When TaV2S5Se [P3m1, no. 156] is calculated with rVV10, the lowest optical phonon at the zone centre (negative if imaginary) is 20.30 cm⁻¹.

When InBAl6N8 [P3m1, no. 156] is calculated with evGW0@r2SCAN, the calculated band gap is 2.54 eV.